Simulation summary

scalar-relativistic CCSD(T) predicts that an isolated pair of neutral Sb and Bi atoms (lowest electronic state found, relative to the separate atoms) (remark: not checked against measurements; lacks spin-orbit coupling, which matters here) has a potential energy of interaction with the atoms 1.2 Å apart of 156.5 eV, a potential energy of interaction with the atoms 1.3 Å apart of 102.3 eV, a potential energy of interaction with the atoms 1.4 Å apart of 67.38 eV, a potential energy of interaction with the atoms 1.5 Å apart of 44.47 eV, a potential energy of interaction with the atoms 1.6 Å apart of 29.10 eV and a potential energy of interaction with the atoms 1.8 Å apart of 11.41 eV.